Q: What does r²SCAN+D4 give for hexagonal Ga1 K1 Si1 (space group P-6m2)?
A: The enthalpy of formation is -0.16 eV per atom.

Q: What does HSE06 give for B2 PdCu (space group Pm-3m) (-0.5% biaxial strain in the (111) plane) (remark: without LO-TO splitting)?
A: The maximum zone-center phonon frequency (no LO-TO splitting) is 214 cm-1.